Simulation summary

Li$_2$CdSnSe$_2$Te$_2$ (C2, No. 5) by DFT (r2SCAN) → lowest zone-center optical phonon frequency (negative if imaginary) 47.89 cm-1, orientationally averaged electronic relative permittivity ε$_r$,∞ 6.348, n$_{avg}$ (long-wavelength limit, mean over directions) 2.519